Simulation summary

We ran DD-r²SCAN on the B–vacancy pair (BGe–VGe) in diamond-cubic germanium (Fd-3m, cubic) (spin state with total moment 1 μB for defect charge -2 and 0 μB for defect charge -3) (remark: the pair isn't bound at some charges; less sure for a partly filled level; depends on the cell's size) and found that its mass-weighted displacement ΔQ between charge states -2 and -3 is 1.59 amu^½ Å and its largest shift in atomic position between the relaxed -2 and -3 charge states is 0.07 Å. When amorphous gallium zinc oxide (5:1 Ga:Zn) with one O replaced by F (at an O site with original Ga–O bond lengths of 1.85, 1.85 and 1.89 Å, E<sub>F</sub> at the CBM, referenced to ½F<sub>2</sub> and ½O<sub>2</sub>) is calculated with DD-PBE0 (remark: a learned potential made the glass; not checked against measurements; one site in one model; it settled at another place or with other bonds), the E^f (q = +1) is 1.05 eV. We ran r2SCAN on Zr-doped Σ3 (111)[1-10] symmetric tilt grain boundary of fcc Al (most stable site, solute coverage of 1 atom per 0.83 nm²) (remark: may depend on the cell's size) and found that its nearest Al neighbour distance from the Zr solute is 2.86 Å, its net Bader charge of the Zr solute is 0.78 e and its site volume of the Zr solute from Voronoi tessellation is 16.7 Å³. We ran DD-PBE0 on HSE06 geometries on antisite B on the N sublattice (BN) in hexagonal boron nitride (at the measured lattice, charge -1, spin 1/2, about C3v symmetry, nucleus: B with 3 B at 1.57 Å, part of the defect and with the most spin) and found that its ¹¹B isotropic HFCC is 25.2 MHz, its dipolar hyperfine coupling T of ¹¹B (A∥ = a<sub>iso</sub> + 2T) is 24.5 MHz, its C<sub>Q</sub>(¹¹B) is 4.52 MHz and its net unpaired spin inside the atomic Voronoi polyhedron is 0.438 electrons. We ran r2SCAN on a Si dangling bond (backed by three N) with P in place of the Si near the interface of Si3N4 on the polar faces of Al0.25Ga0.75N (5.1 Å into the amorphous Si3N4 from interface 2, the N face, (000-1), of Al0.25Ga0.75N against Si3N4) (remark: one site in one model; the glass itself may hold the carrier; the defect moves or rebonds away from this site; the same calculation in HSE06 missed its lab check) and found that its +2/0 CTL relative to the Al<sub>0.25</sub>Ga<sub>0.75</sub>N VBM is 0.76 eV. When a substitutional Ti impurity at the Ga site (TiGa) in zinc-blende gallium monophosphide (F-43m, cubic) (charge -1, spin 1, about Td symmetry, nucleus: Ga with 4 P at 2.33 to 2.37 Å, 3.87 Å from the atom with the most spin, mean of 12 alike) is calculated with HSE06 (remark: the isotropic part lacks core polarization), the smallest-magnitude principal value of the ⁶⁹Ga hyperfine tensor is 58.5 MHz, the ⁶⁹Ga A-tensor eigenvalue of intermediate magnitude is 58.5 MHz and the ⁶⁹Ga principal hyperfine coupling constant (largest in magnitude) is 62.8 MHz. We ran r²SCAN+rVV10 on the reaction S-S + NH3 → S-NH2 + H-S of one molecule with one S-S bond in amorphous phase of GeS<sub>2</sub> (at one typical 2.06 Å bond, attacked S bonded to 1 S and 1 Ge, leaving S bonded to 1 S and 1 Ge at 94° to the bond) (remark: a learned potential made the glass; the highest of 2 saddles; includes a lasting rearrangement of the glass) and found that its ZPE correction to the TS energy (relative to the gas-phase molecule and the empty glass) is 0.11 eV. We ran r2SCAN on an unsupported (100) film with a thickness of 1.07 nm, made of copper (Fm-3m, cubic) (6-atomic-layer slab, ordered Cl adsorption on the top side at a coverage of 7.8 × 10¹⁴ atoms/cm², conduction along [001] at 300 K) (remark: not checked against measurements) and found that its width-normalized ballistic conductance is 8.97 G₀/nm, its Sharvin conductance per unit area is 0.648 ×10¹⁵ S/m², its ballistic conductance per unit area relative to bulk is 0.585, its conductivity relative to bulk at the same constant relaxation time is 0.469 and its ballistic conductance ratio G/G<sub>clean</sub> (same crystallographic direction) is 0.631. We ran ωB97M-V//ωB97X-D3(BJ) on gaseous Mo(iPrCp)2 (name: bis(isopropylcyclopentadienyl)molybdenum) and found that its adiabatic electron affinity E<sub>ea</sub> is 0.51 eV. When C on O's site next to Zr on Hf's site in HfO2 (Pca21) (charge +1, spin 1/2, on the O site with 4 Hf at a mean 2.18 Å, about C1 symmetry, nucleus: Hf with 6 O at 2.05 to 2.24 Å and 1 C at 2.36 Å, 2.36 Å from the atom with the most spin) is calculated with r²SCAN on HSE06 geometries (remark: the electron may be partly the host's own; the isotropic part lacks core polarization), the Hf-177 isotropic HFCC is 72.9 MHz and the ¹⁷⁷Hf dipolar HFC A<sub>dip</sub> (A∥ = A<sub>iso</sub> + 2A_dip) is 7.34 MHz. When the C-P pair (CSi–PSi) in 4H-carborundum (kk configuration on Si sites, total magnetic moment 1 μ_B for q = 0 and 0 μ_B for q = -1) is calculated with DD-r²SCAN (remark: one charge is never the lowest (negative U); such values missed their lab check), the E(q = 0, R<sub>eq</sub> of q = -1) − E(q = 0, R<sub>eq</sub> of q = 0) is 0.90 eV, the Huang–Rhys factor S for relaxation in charge state 0 from the geometry of charge state -1 is 14, the ħΩ (charge 0, 0/-1 configuration coordinate) is 61 meV, the E(q = -1, R<sub>eq</sub> of q = 0) − E(q = -1, R<sub>eq</sub> of q = -1) is 0.58 eV, the Huang–Rhys factor S for relaxation in charge state -1 from the geometry of charge state 0 is 8.8 and the ħΩ (charge -1, 0/-1 configuration coordinate) is 61 meV. We ran r²SCAN ΔSCF on r²SCAN+rVV10 geometries on a Mo atom (bonded to 2 O and 2 Cl, and to As of the surface) of intact adsorbed MoO2Cl2 on bare In0.5Ga0.5As(110) (coverage 0.69 per nm²) (remark: its lab check passed, but had no case like this; the alloy is an ordered stand-in; its calibration, in a metal, may not carry over; less sure, as electrons probably drifted into a level that the hole pulls down; functionals disagree widely; less sure for a transition metal in a compound) and found that its Mo 3d5/2 binding energy (referenced to the vacuum level of the adsorbate-free surface, calibrated to one measured line) is 235.98 eV.